HSE06 on r2SCAN geometries predicts that an In atom (neighbours O at 2.06, 2.11, 2.11, 2.17 and 2.20 Å; H at 2.06 Å; nearest metal Zn at 3.17 Å; 2.06 Å from the defect) at interstitial H (charge 0; as H on metal; nearest metals Zn at 1.7 Å, In at 2.1 Å, Ga at 2.7 Å, Zn at 2.8 Å and Ga at 3.0 Å) in amorphous InGaZnO$_4$ quenched at 270 K/ps (remark: a learned potential made the glass; the structure isn't a minimum in HSE06; this method's Ga and In couplings were 30 to 70% too small in two measured radicals; the isotropic part lacks core polarization; this form is never the stable one in HSE06) has an isotropic ¹¹⁵In hyperfine coupling of -300 MHz, a principal ¹¹⁵In hyperfine value (smallest in size) of -270 MHz, a principal ¹¹⁵In hyperfine value (middle in size) of -311 MHz and a principal ¹¹⁵In hyperfine value (largest in size) of -318 MHz.